DFT results

ScZr4N4 (space group I4/m), (310) surface / DFT (r2SCAN) / surface energy per unit area 1.59 J/m²
(100)-oriented CaHf3N4 surface (space group Cmmm) / DFT (r2SCAN) / surface energy per unit area 1.40 J/m²